Simulation summary

aqueous cleavage of the Si-C bond of SiF-CH2 at a corner of the cage Si4(CH2)6, whose other corners bear H (a cluster model of SiC) by acid hydrolysis with H3O⁺, explicit solvation by 3 extra waters, 1 molar etchant, direct channel, not via an adduct by LC-ωPBE-D3(BJ)/SMD//B3LYP-D4 (remark: this method missed its lab check; the change with temperature is unreliable; probably too high, as the hydronium must stay beside the bond) => log10 k (Eyring, per bond, k in s⁻¹, 80 °C, 1 M etchant) -16.3, log10 k (Eyring, per bond, k in s⁻¹, 160 °C, 1 M etchant) -12.2
vapor-phase ligand metathesis of TaCl5 with Zn(C2H5)2 giving Ta(C2H5)Cl4 and Zn(C2H5)Cl by ωB97M-V//ωB97X-D3(BJ) (remark: not checked against measurements) => ΔH of reaction at 298 K -47.0 kJ mol⁻¹, Gibbs free energy of reaction at 100 °C and 1 bar -48.8 kJ mol⁻¹, Gibbs free energy of reaction at 200 °C and 1 bar -49.5 kJ mol⁻¹, Gibbs free energy of reaction at 300 °C and 1 bar -50.2 kJ mol⁻¹, Gibbs free energy of reaction at 400 °C and 1 bar -50.8 kJ mol⁻¹